With r2SCAN on HSE06 geometries, we obtain for the Ga–Cr complex (Ga_Si–Cr_i) in c-Si (charge 0, spin 5/2, about C3v symmetry, nucleus: Si with 4 Si at 2.36 Å, 4.53 Å from the atom with the most spin, mean of 3 alike) (remark: the isotropic part lacks core polarization) a Si-29 contact hyperfine constant of -3.62 MHz and a ²⁹Si anisotropic hyperfine parameter b (with A∥ = a + 2b) of -0.16 MHz.
Calculations on a Pd-for-Si substitution (PdSi) in β-Si3N4 (charge -2, spin 1, about Cs symmetry, nucleus: Si with 4 N at 1.66 to 1.75 Å, 3.19 Å from the atom with the most spin, mean of 2 alike) with hybrid DFT (HSE06) (remark: the isotropic part lacks core polarization) yield a Si-29 contact hyperfine constant of 4.25 MHz and a ²⁹Si anisotropic hyperfine parameter b (with A∥ = a + 2b) of -0.66 MHz.
Calculations on the Si–Ti complex (SiC–TiSi) in 4H-SiC (4H polytype, charge -1, spin 1/2, on the quasi-cubic site of C and the quasi-cubic site of Si, about Cs symmetry, nucleus: Si with 3 Si at 2.17 Å and 1 Ti at 2.35 Å, part of the defect, 2.35 Å from the atom with the most spin) with DD-PBE0 on HSE06 geometries (remark: the isotropic part lacks core polarization) yield a Si-29 contact hyperfine constant of 24.1 MHz and a ²⁹Si anisotropic hyperfine parameter b (with A∥ = a + 2b) of 0.38 MHz.